DFT results

* non-crystalline In–Ga–Zn oxide with [In]:[Ga]:[Zn] = 1:4:1, O atom (bonded to 1 In and 3 Zn; 3.62 Å from the defect) at interstitial H (charge -1; as H on metal; nearest metals Ga at 1.6 Å, Zn at 2.4 Å, Ga at 2.8 Å, Zn at 2.9 Å and Ga at 3.0 Å): LAK on r2SCAN geometries (remark: such values missed their lab check; a learned potential made the glass; usually not the lowest form at this charge) NQCC C_Q for ¹⁷O 2.06 MHz